Simulation summary

Compound, Symmetry, System, Functional, Remark, Result
TaZr4N4, No. 87, (001) plane strained biaxially by +2%, r²SCAN, -, strain normal to the (001) plane -0.933 %
CuLuO2, No. 194, -, GGA-PBEsol, -, volume 14.4 Å³ per atom
InNiRhMn, No. 47, -, LDA, -, volume 13.7 Å³ per atom
Ni4Ru, No. 71, -, PET-OMat-S (machine-learned potential), -, lowest optical phonon at the zone centre (negative if imaginary) 111.7 cm⁻¹
MgCaRb2Sb2, No. 115, -, GGA-PBEsol, -, bulk modulus 21 GPa
Ni8Pt2FeMn5, No. 2, (001) plane strained biaxially by -2%, GGA-PBEsol, -, longest distance from Ni to its first shell of neighbours 2.684 Å; strain normal to the (001) plane 0.083 %
FeAuClBr3, No. 1, -, SevenNet-l3i5+D3(BJ) (machine-learned potential), doubtful: it relaxed to a cell whose proportions differ from the given one's by over 8%, energy of formation -0.54 eV per atom
In6PBi2Sb3, No. 8, -, PET-OMat-S (machine-learned potential), -, energy of formation -0.05 eV per atom
Al5NiCoRu3, No. 99, -, PET-OMat-S (machine-learned potential), -, elastic constant C44 112.9 GPa; Poisson's ratio (Hill average) 0.267; longitudinal speed of sound in a polycrystal 6.586 km/s; transverse speed of sound in a polycrystal 3.713 km/s; elastic Debye temperature 523.9 K
NpI3, P63/m, -, PET-OMat-S+D3(BJ) (machine-learned potential), not the ground state; without LO-TO splitting, top optical phonon 120 cm⁻¹
Li4Pt5, No. 139, -, LAK, -, density of states within about 0.2 eV of the Fermi level 0.494 states/eV per atom
K2O, Pnma, -, DD-PBE0, -, theoretical smallest direct gap 4.801 eV; median energy of the optical transitions 10.21 eV